Simulation summary

With PBE, we obtain for Pt3Zn3SiSn [Amm2] a density of 12.02 g/cc, a nearest-neighbor distance averaged over all atoms of 2.611 Å, a cell parameter a of 4.229 Å, a cell length b of 7.313 Å, a lattice constant c of 8.294 Å and an average distance from the Si site to its 10 nearest neighbors of 2.750 Å.

Calculations on face-centered cubic nickel with PBEsol (remark: doubtful) yield a density of 9.387 g/cc. In the lab, it shows a density of 8.9 g/cm³ (fibre).